formula	symmetry	theory	remark	enthalpy of formation [eV/atom]
orthorhombic VPd<sub>2</sub>Au	Fmmm	BLYP	doubtful: it includes the strain energy of another functional's geometry	-0.10
monoclinic LiAg<sub>2</sub>NbSe<sub>2</sub>S<sub>2</sub>	P2	DFT (PBEsol)	-	-0.65